CdC4N2H4Cl2 (space group C2/m) was studied in r2SCAN+rVV10, where its hole density of states mass equals 2.9 m_e, its effective density of valence states at 300 K equals 1.2e+20 per cm³ and its distance to the next valence band equals 0.13 eV.

orthorhombic ordered Sn0.5Ge0.5Se (space group No. 26) was studied in r2SCAN+rVV10, where its hole density of states mass equals 1.3 m_e, its effective density of valence states at 300 K equals 3.9e+19 per cm³ and its distance to the next valence band equals 0.09 eV.

Within r2SCAN+U+rVV10, Cr2O5 (space group Pmmn) is found to have a hole density of states mass of 15 m_e, an effective density of valence states at 300 K of 1.5e+21 per cm³ and a distance to the next valence band of its spin of 0.00 eV.

Within r2SCAN+rVV10, orthorhombic HgS (space group No. 59) is found to have a hole density of states mass of 0.57 m_e, an effective density of valence states at 300 K of 1.1e+19 per cm³ and a distance to the next valence band of 0.04 eV.

orthorhombic AlSbSe3 (space group No. 36) was studied in r2SCAN+rVV10, where its hole density of states mass equals 2.5 m_e, its effective density of valence states at 300 K equals 1e+20 per cm³ and its distance to the next valence band equals 0.18 eV.

Within r2SCAN+rVV10, triclinic AgBr7 (space group No. 2) is found to have a hole density of states mass of 4.5 m_e, an effective density of valence states at 300 K of 2.4e+20 per cm³ and a distance to the next valence band of 0.04 eV.

Within r2SCAN+rVV10, monoclinic Na2H2P2O7·6H2O (space group No. 15) is found to have a hole density of states mass of 12 m_e, an effective density of valence states at 300 K of 1e+21 per cm³ and a distance to the next valence band of 0.00 eV.

triclinic C34H18O20Sr5 (space group No. 2) was studied in r2SCAN+rVV10, where its hole density of states mass equals 13 m_e, its effective density of valence states at 300 K equals 1.2e+21 per cm³ and its distance to the next valence band equals 0.00 eV.

Within r2SCAN+rVV10, monoclinic RhSeF (space group No. 12) is found to have a hole density of states mass of 4.6 m_e, an effective density of valence states at 300 K of 2.5e+20 per cm³ and a distance to the next valence band of 0.44 eV.

Within r2SCAN+rVV10, monoclinic GeO2N (space group No. 6) is found to have a hole density of states mass of 5.6 m_e, an effective density of valence states at 300 K of 3.3e+20 per cm³ and a distance to the next valence band of 0.22 eV.

Within r2SCAN+rVV10, monoclinic Pb2ZnO2Cl2 (space group No. 12) is found to have a hole density of states mass of 1.2 m_e, an effective density of valence states at 300 K of 3.2e+19 per cm³ and a distance to the next valence band of 0.63 eV.

triclinic ScPSe4 (space group No. 2) was studied in r2SCAN+rVV10, where its hole density of states mass equals 2.7 m_e, its effective density of valence states at 300 K equals 1.1e+20 per cm³ and its distance to the next valence band equals 0.11 eV.